Calculated properties

Crystal; Space group; System; experiment; Theory; Remark; Calculated smallest direct gap [eV]
Li2TaNbO6; R3; -; -; DFT-LDA; -; 3.516
Al3P2As; P3m1; +0.8% biaxial strain in the (0001) plane; -; DFT-LDA; -; 2.289
rock-salt barium selenide; -; under 0.5 GPa pressure; BaSe (NaCl structure, Fm-3m) at ambient pressure: smallest direct gap 3.66 eV (2 K, at X); HSE06@PBE; -; 2.910
GaBP2; P3m1, #156; ε_biax = +2% in the (0001) plane, all other strains zero; -; GW (G0W0@PBEsol); -; 1.549
Ge5Si; Imm2; -0.5% biaxial strain in the (001) plane; -; r2SCAN0; -; 2.181
PbGeSi14; P-42m; -; -; revPBE; doubtful: the gap is so narrow that the bands may be crossed or inverted; 0.039
ZnHgCdS3; Cm, #8; -; -; HSE06@PBE; -; 1.632
Zr2LaKO6; Pmm2, #25; -; -; revPBE; -; 3.503
Ti2PbBaO6; Pmm2, #25; -; -; DFT (PBE); -; 2.110
Ta3VO10; Pm; on the lattice of Ta3NbO10; -; HSE06 hybrid DFT; -; 3.444
Ruddlesden–Popper Ti3La2K2O10; -; -0.8% isotropic strain within the (110) plane; -; DFT (PBE); -; 2.204
cotunnite strontium fluoride; -; strained +2.4% in shear between [001] and [010]; -; PBE0@PBE; -; 9.888